Computed values

With revPBE, we obtain for Ag2Si2Sr (space group I4/mmm) a ΔEf of -0.32 eV atom⁻¹.
Calculations on O5Ta2 (space group Pmm2) (under biaxial strain of +2% in the (100) plane) with PET-OMAD-S+D3(BJ) (machine-learned potential) yield a strain energy per atom of 15.26 meV per atom and an average in-plane stress (tensile positive) of 9.423 GPa.
With HSE06@PBE, we obtain for orthorhombic N2SiZn (space group Pna21) (under biaxial strain of +1.6% in the (010) plane) a computed E_gap of 4.70 eV.
Calculations on Mo3NbW2 (space group C2/m) with GGA-PBEsol yield a N(E) within ~0.2 eV of EF of 0.474 states/eV per atom.
With AM05, we obtain for Cd2MgSSe2 (space group Imm2) (under biaxial strain of -3.6% in the (001) plane) a cell volume per atom of 25.9 Å³/atom.
With EAM (force field), we obtain for CoFe4 (space group Fmmm) (+2% equibiaxial strain in (001), other strain components zero) a strain energy per atom of 11.43 meV per atom and an average in-plane stress (tensile positive) of 7.509 GPa.
With GGA-PBE, we obtain for BiSbSe3 (space group Cc) (under biaxial strain of +2% in the (100) plane) a lattice parameter a of 10.72 Å, a cell length b of 8.123 Å, a c-axis lattice parameter of 7.461 Å, a ρ_calc of 6.050 g cm⁻³, an average nearest-neighbor distance of 2.711 Å and a shortest bond length from Sb to its first coordination sphere of 2.668 Å.
With r²SCAN, we obtain for GeSeSnTe (space group R3m) (remark: doubtful) a mh* (harmonic average over directions) of 0.141 m₀.
Calculations on WMo2ReS8 (space group Pmm2) (+2.4% uniaxial strain along [010]) with rev-vdW-DF2 yield a computed E_gap of 0.00 eV.
With PBE+U, we obtain for K2CuMn3F12 (space group R-3m) a ΔEf of -2.73 eV atom⁻¹.
Calculations on Na4O8SSe (space group F222) with PET-OMat-S (machine-learned potential) yield a cell volume per atom of 13.9 Å³/atom.
With SevenNet-0 (machine-learned potential), we obtain for BBaF2InO3 (space group P-62c) (remark: without LO-TO splitting) a maximum zone-center phonon frequency (no LO-TO splitting) of 1235 cm-1.